Computed values

Mobile holes (h⁺) in Ga7AlP8 (F-43m) was studied in HSE06 + SOC, where its thermopower at 600 K for a doping level of 1e+18 cm⁻³ equals 626 μV/K, its thermopower at 600 K for a doping level of 1e+19 cm⁻³ equals 428 μV/K, its thermopower at 600 K for a doping level of 1e+20 cm⁻³ equals 239 μV/K and its thermopower at 600 K for a doping level of 1e+21 cm⁻³ equals 85 μV/K.

Mobile holes (h⁺) in AgInF4 (P21/c) was studied in r²SCAN + SOC (remark: The undoped crystal's own electrons and holes change the coefficient by 10 μV/K or more up to 10¹⁸ per cm³ at 900 K, and the second set's often at heavier doping and lower temperature too. Those values hang on the gap, and on giving electrons and holes the same relaxation time. r2SCAN usually makes a gap too narrow. HSE06 gives these bands a gap of 2.61 eV; The holes are so heavy that they may hop rather than move in bands, which the calculation assumes), where its thermopower at 600 K for a doping level of 1e+18 cm⁻³ equals 774 μV/K, its thermopower at 600 K for a doping level of 1e+19 cm⁻³ equals 576 μV/K, its thermopower at 600 K for a doping level of 1e+20 cm⁻³ equals 377 μV/K and its thermopower at 600 K for a doping level of 1e+21 cm⁻³ equals 180 μV/K.

Holes in Sn6SiO8 (F-43m) was studied in r²SCAN + SOC, where its thermopower at 600 K for a doping level of 1e+18 cm⁻³ equals 751 μV/K, its thermopower at 600 K for a doping level of 1e+19 cm⁻³ equals 552 μV/K, its thermopower at 600 K for a doping level of 1e+20 cm⁻³ equals 354 μV/K and its thermopower at 600 K for a doping level of 1e+21 cm⁻³ equals 154 μV/K.

Within r²SCAN + SOC, CB electrons in BaIr2B2 (I4/mmm) (remark: The undoped crystal's own electrons and holes change the coefficient by 10 μV/K or more up to 10²¹ per cm³ at 300 K, up to 10²¹ at 600 K and up to 10²¹ at 900 K, and the second set's often at heavier doping and lower temperature too. Those values, of which some even have their sign reversed, hang on the overlap, and on giving electrons and holes the same relaxation time. r2SCAN can close a real gap. HSE06 gives these bands no gap) is found to have a thermopower at 600 K for a doping level of 1e+18 cm⁻³ of 10 μV/K, a thermopower at 600 K for a doping level of 1e+19 cm⁻³ of 10 μV/K, a thermopower at 600 K for a doping level of 1e+20 cm⁻³ of 10 μV/K and a thermopower at 600 K for a doping level of 1e+21 cm⁻³ of 8 μV/K.

CB electrons in antifluorite dirubidium selenide was studied in HSE06 + SOC, where its thermopower at 600 K for a doping level of 1e+18 cm⁻³ equals -440 μV/K, its thermopower at 600 K for a doping level of 1e+19 cm⁻³ equals -247 μV/K and its thermopower at 600 K for a doping level of 1e+20 cm⁻³ equals -89 μV/K.

Mobile holes (h⁺) in Sr3Si2As4 (C2/c) was studied in HSE06 + SOC, where its thermopower at 600 K for a doping level of 1e+18 cm⁻³ equals 639 μV/K, its thermopower at 600 K for a doping level of 1e+19 cm⁻³ equals 443 μV/K, its thermopower at 600 K for a doping level of 1e+20 cm⁻³ equals 258 μV/K and its thermopower at 600 K for a doping level of 1e+21 cm⁻³ equals 96 μV/K.

Within r²SCAN + SOC, mobile holes (h⁺) in RhTaO4 (I41md) (remark: The undoped crystal's own electrons and holes change the coefficient by 10 μV/K or more up to 10¹⁸ per cm³ at 900 K, and the second set's often at heavier doping and lower temperature too. Those values hang on the gap, and on giving electrons and holes the same relaxation time. r2SCAN usually makes a gap too narrow. HSE06 gives these bands a gap of 2.72 eV) is found to have a thermopower at 600 K for a doping level of 1e+18 cm⁻³ of 702 μV/K, a thermopower at 600 K for a doping level of 1e+19 cm⁻³ of 504 μV/K, a thermopower at 600 K for a doping level of 1e+20 cm⁻³ of 308 μV/K and a thermopower at 600 K for a doping level of 1e+21 cm⁻³ of 130 μV/K.

Holes in Ru2HfSi (Fm-3m) was studied in r²SCAN + SOC (remark: The undoped crystal's own electrons and holes change the coefficient by 10 μV/K or more up to 10¹⁹ per cm³ at 600 K and up to 10¹⁹ at 900 K, and the second set's often at heavier doping and lower temperature too. Those values hang on the gap, and on giving electrons and holes the same relaxation time. HSE06 gives these bands a gap of 0.80 eV), where its thermopower at 600 K for a doping level of 1e+18 cm⁻³ equals 160 μV/K, its thermopower at 600 K for a doping level of 1e+19 cm⁻³ equals 216 μV/K and its thermopower at 600 K for a doping level of 1e+20 cm⁻³ equals 106 μV/K.

CB electrons in C2H3AgN4 (C2/c) was studied in r²SCAN + SOC, where its thermopower at 600 K for a doping level of 1e+18 cm⁻³ equals -653 μV/K, its thermopower at 600 K for a doping level of 1e+19 cm⁻³ equals -455 μV/K, its thermopower at 600 K for a doping level of 1e+20 cm⁻³ equals -260 μV/K and its thermopower at 600 K for a doping level of 1e+21 cm⁻³ equals -88 μV/K.

Mobile holes (h⁺) in AgAlGeO4 (I-4) was studied in HSE06 + SOC, where its thermopower at 600 K for a doping level of 1e+18 cm⁻³ equals 826 μV/K, its thermopower at 600 K for a doping level of 1e+19 cm⁻³ equals 628 μV/K, its thermopower at 600 K for a doping level of 1e+20 cm⁻³ equals 429 μV/K and its thermopower at 600 K for a doping level of 1e+21 cm⁻³ equals 230 μV/K.

Within r²SCAN + SOC, mobile holes (h⁺) in vacancy-ordered double perovskite Cs2PdI6 (remark: The undoped crystal's own electrons and holes change the coefficient by 10 μV/K or more up to 10²⁰ per cm³ at 300 K, up to 10²⁰ at 600 K and up to 10²¹ at 900 K, and the second set's often at heavier doping and lower temperature too. Those values, of which some even have their sign reversed, hang on the gap, and on giving electrons and holes the same relaxation time. r2SCAN usually makes a gap too narrow. HSE06 gives these bands a gap of 0.40 eV) is found to have a thermopower at 600 K for a doping level of 1e+18 cm⁻³ of -68 μV/K, a thermopower at 600 K for a doping level of 1e+19 cm⁻³ of -60 μV/K, a thermopower at 600 K for a doping level of 1e+20 cm⁻³ of 35 μV/K and a thermopower at 600 K for a doping level of 1e+21 cm⁻³ of 149 μV/K.

Within r²SCAN + SOC, holes in TbS2 (P21/c) (remark: The undoped crystal's own electrons and holes change the coefficient by 10 μV/K or more up to 10¹⁸ per cm³ at 600 K and up to 10¹⁹ at 900 K, and the second set's often at heavier doping and lower temperature too. Those values hang on the gap, and on giving electrons and holes the same relaxation time. r2SCAN usually makes a gap too narrow. In the DFT code and without spin-orbit coupling, HSE06 gives these bands a gap of 1.06 eV) is found to have a thermopower at 600 K for a doping level of 1e+18 cm⁻³ of 624 μV/K, a thermopower at 600 K for a doping level of 1e+19 cm⁻³ of 444 μV/K, a thermopower at 600 K for a doping level of 1e+20 cm⁻³ of 247 μV/K and a thermopower at 600 K for a doping level of 1e+21 cm⁻³ of 63 μV/K.

Holes in IrBiAs (P21/c) was studied in r²SCAN + SOC (remark: The undoped crystal's own electrons and holes change the coefficient by 10 μV/K or more up to 10¹⁸ per cm³ at 300 K, up to 10²⁰ at 600 K and up to 10²⁰ at 900 K, and the second set's often at heavier doping and lower temperature too. Those values hang on the gap, and on giving electrons and holes the same relaxation time. r2SCAN usually makes a gap too narrow. HSE06 gives these bands a gap of 0.35 eV), where its thermopower at 600 K for a doping level of 1e+18 cm⁻³ equals 42 μV/K, its thermopower at 600 K for a doping level of 1e+19 cm⁻³ equals 125 μV/K, its thermopower at 600 K for a doping level of 1e+20 cm⁻³ equals 205 μV/K and its thermopower at 600 K for a doping level of 1e+21 cm⁻³ equals 88 μV/K.

Mobile holes (h⁺) in ScGaO3 (P63/mmc) was studied in HSE06 + SOC, where its thermopower at 600 K for a doping level of 1e+18 cm⁻³ equals 724 μV/K, its thermopower at 600 K for a doping level of 1e+19 cm⁻³ equals 526 μV/K, its thermopower at 600 K for a doping level of 1e+20 cm⁻³ equals 334 μV/K and its thermopower at 600 K for a doping level of 1e+21 cm⁻³ equals 184 μV/K.

Within HSE06 + SOC, mobile holes (h⁺) in BaYS2F (P4/mmm) is found to have a thermopower at 600 K for a doping level of 1e+18 cm⁻³ of 566 μV/K, a thermopower at 600 K for a doping level of 1e+19 cm⁻³ of 370 μV/K, a thermopower at 600 K for a doping level of 1e+20 cm⁻³ of 190 μV/K and a thermopower at 600 K for a doping level of 1e+21 cm⁻³ of 91 μV/K.

Mobile holes (h⁺) in Ag2HfTeO6 (R3) was studied in r²SCAN + SOC (remark: The undoped crystal's own electrons and holes change the coefficient by 10 μV/K or more up to 10¹⁹ per cm³ at 900 K, and the second set's often at heavier doping and lower temperature too. Those values, of which some even have their sign reversed, hang on the gap, and on giving electrons and holes the same relaxation time. r2SCAN usually makes a gap too narrow. HSE06 gives these bands a gap of 2.31 eV), where its thermopower at 600 K for a doping level of 1e+18 cm⁻³ equals 832 μV/K, its thermopower at 600 K for a doping level of 1e+19 cm⁻³ equals 634 μV/K, its thermopower at 600 K for a doping level of 1e+20 cm⁻³ equals 435 μV/K and its thermopower at 600 K for a doping level of 1e+21 cm⁻³ equals 236 μV/K.

Holes in YBiO4 (P2/c) was studied in HSE06 + SOC, where its thermopower at 600 K for a doping level of 1e+18 cm⁻³ equals 760 μV/K, its thermopower at 600 K for a doping level of 1e+19 cm⁻³ equals 562 μV/K, its thermopower at 600 K for a doping level of 1e+20 cm⁻³ equals 365 μV/K and its thermopower at 600 K for a doping level of 1e+21 cm⁻³ equals 180 μV/K.

CB electrons in cubic barium bismuth oxide (Fm-3m) was studied in HSE06 + SOC, where its thermopower at 600 K for a doping level of 1e+18 cm⁻³ equals -85 μV/K, its thermopower at 600 K for a doping level of 1e+19 cm⁻³ equals -175 μV/K and its thermopower at 600 K for a doping level of 1e+20 cm⁻³ equals -128 μV/K.

CB electrons in BiMgO3 (P21/c) was studied in HSE06 + SOC, where its thermopower at 600 K for a doping level of 1e+18 cm⁻³ equals -614 μV/K, its thermopower at 600 K for a doping level of 1e+19 cm⁻³ equals -418 μV/K, its thermopower at 600 K for a doping level of 1e+20 cm⁻³ equals -240 μV/K and its thermopower at 600 K for a doping level of 1e+21 cm⁻³ equals -127 μV/K.

Within HSE06 + SOC, mobile holes (h⁺) in half-Heusler HfRhSb is found to have a thermopower at 600 K for a doping level of 1e+18 cm⁻³ of 623 μV/K, a thermopower at 600 K for a doping level of 1e+19 cm⁻³ of 426 μV/K, a thermopower at 600 K for a doping level of 1e+20 cm⁻³ of 234 μV/K and a thermopower at 600 K for a doping level of 1e+21 cm⁻³ of 80 μV/K.

CB electrons in BaSrAg2As2 (P-3m1) was studied in HSE06 + SOC, where its thermopower at 600 K for a doping level of 1e+18 cm⁻³ equals -560 μV/K, its thermopower at 600 K for a doping level of 1e+19 cm⁻³ equals -389 μV/K, its thermopower at 600 K for a doping level of 1e+20 cm⁻³ equals -240 μV/K and its thermopower at 600 K for a doping level of 1e+21 cm⁻³ equals -93 μV/K.

CB electrons in K4Be3O5 (C2/c) was studied in HSE06 + SOC, where its thermopower at 600 K for a doping level of 1e+18 cm⁻³ equals -495 μV/K, its thermopower at 600 K for a doping level of 1e+19 cm⁻³ equals -300 μV/K and its thermopower at 600 K for a doping level of 1e+20 cm⁻³ equals -125 μV/K.

Within HSE06 + SOC, electrons in SnGe4O9 (C2) is found to have a thermopower at 600 K for a doping level of 1e+18 cm⁻³ of -738 μV/K, a thermopower at 600 K for a doping level of 1e+19 cm⁻³ of -540 μV/K, a thermopower at 600 K for a doping level of 1e+20 cm⁻³ of -345 μV/K and a thermopower at 600 K for a doping level of 1e+21 cm⁻³ of -163 μV/K.

Within r²SCAN + SOC, mobile holes (h⁺) in D024 ZrPt3 (P63/mmc) (remark: The undoped crystal's own electrons and holes change the coefficient by 10 μV/K or more up to 10²⁰ per cm³ at 300 K, up to 10²¹ at 600 K and up to 10²¹ at 900 K, and the second set's often at heavier doping and lower temperature too. Those values, of which some even have their sign reversed, hang on the overlap, and on giving electrons and holes the same relaxation time. HSE06 gives these bands no gap) is found to have a thermopower at 600 K for a doping level of 1e+18 cm⁻³ of -6 μV/K, a thermopower at 600 K for a doping level of 1e+19 cm⁻³ of -6 μV/K, a thermopower at 600 K for a doping level of 1e+20 cm⁻³ of -5 μV/K and a thermopower at 600 K for a doping level of 1e+21 cm⁻³ of 12 μV/K.